## monoclinic Rh4Si3As [#6]
r²SCAN results
remark: metallic, and in good metals electrons carry most of the heat
K/μ: 2.03
longitudinal wave velocity: 6.28 km s⁻¹
transverse speed of sound: 3.43 km s⁻¹
mean acoustic wave velocity: 3.82 km s⁻¹
Debye temperature: 469 K
minimum phonon thermal conductivity: 1.2 W/mK